Simulation summary

With r²SCAN, we obtain for PbSiGe2 (Amm2) an atomic volume of 26.1 A^3/atom.
With SCAN+rVV10, we obtain for a neutral platinum-on-iridium antisite (site 3 of 3) in Mo₂Ir₅Pt (Amm2) (32-atom cell) a density of states within about 0.4 eV of the Fermi energy of 0.691 states/eV per atom.
Calculations on a phosphorus dopant on a sulfur site in MgS (P4₂/mnm) (1 in 16) with HSE06 yield a calculated max. energy gap near EF of 2.063 eV, a calculated energy gap between occupied and unoccupied states of 1.772 eV, a net spin magnetic moment per cell of 1 Bohr magnetons and a largest local spin magnetic moment μ_spin of 0.330 Bohr magnetons.
Calculations on a neutral Ba vacancy in BaPt2Sb2 (C2/m) (40-atom cell, from the pure elements) with HSE06 (remark: doubtful: it includes the strain energy of another functional's geometry) yield a ΔEf of 3.88 eV.
Calculations on ordered Ba₀.₂₅Sr₀.₇₅S (P4/mmm) with r2SCAN+D3(BJ) yield an atomic volume of 28.6 A^3/atom.
With LDA, we obtain for Sn₃PbSSe₂Te (I4/mmm) (remark: doubtful: it includes the strain energy of another functional's geometry) an alloy formation enthalpy from the P4/mmm parent compounds Sn₄SSe₂Te and Pb₄SSe₂Te of 1.145 meV per atom.
Calculations on a neutral Al-on-Zn antisite in Mg5Zn4Al4 (P-1) (26-atom cell) with LDA yield a density of states within about 0.4 eV of the Fermi energy of 0.405 states/eV per atom.
Calculations on a neutral molybdenum-on-tantalum antisite in TaNbMoP₃ (Cm) (36-atom cell) with HSE06 yield a density of states within about 0.4 eV of the Fermi energy of 0.344 states/eV per atom.